Computed values

At the B3LYP-D4/C-PCM level, the intermediate minimum on the reaction profile for Sn–O scission by the Cl⁻ anion in the water-solvated SnO$_2$ model cluster Sn(OH)$_3$-OSn(OH)$_3$ (3 further explicit waters, etchant at 1 mol/L, a path on which the metal first binds the new group; at this point: with the bond whole and a new group other than water on the metal) shows a Sn–O distance to the leaving group of 2.146 Å, a Sn-Cl bond length (entering group) of 2.474 Å and a ∠(new bond, bond to LG) of 89 °.